First-principles data

| crystal | space group | case | functional | remark | result |
|---|---|---|---|---|---|
| In-Ga-O in the amorphous phase (In:Ga at. ratio 1:1) | - | O atom (bonded to 2 In and 2 Ga; 2.99 Å from the defect) at interstitial H (charge +1; as a hydroxyl; nearest metals Ga at 2.5 Å, In at 2.7 Å, In at 2.7 Å, Ga at 2.8 Å and In at 3.1 Å) | r²SCAN | such values missed their lab check; a learned potential made the glass; the sign means little, as η is near 1 | ¹⁷O quadrupolar coupling constant C_Q -2.60 MHz; EFG tensor asymmetry 0.98 |
| AlRu | Pm-3m, no. 221 | vacancy-mediated migration of Sc, initial configuration Sc on Ru site plus V(Ru), ground-state pair has Sc shifted to the Al site | PBEsol on r²SCAN geometries | the same calculation in r2SCAN missed its lab check; an upper bound | activation energy for diffusion with a frozen-in vacancy concentration 2.13 eV |